First-principles data

Compound  Symmetry  Method  Lowest optical phonon at the zone centre (negative if imaginary) [cm⁻¹]
Zn$_{3}$LaAl$_{2}$  P6/mmm  PBEsol  76.01
Nb4Mn  I4/m  PET-OMat-S (machine-learned potential)  143.5
PbSn$_{2}$Cu$_{3}$  R32  PBEsol  62.33
AlB$_{3}$P$_{2}$As$_{2}$  Cmm2  PET-OMat-S (machine-learned potential)  154.8